Q: What does r2SCAN+U give for RhVO$_{4}$ (Imma)?
A: The shear modulus is 75 GPa and the elastic modulus (E) is 195 GPa.

Q: What does r2SCAN+rVV10 give for NdAsSe (Imm2) (gap: HSE06, wavelength: 589, thickness: 500) (remark: 4f levels left out)?
A: The calculated E$_{P}$ at the smallest direct gap is 4.59 eV.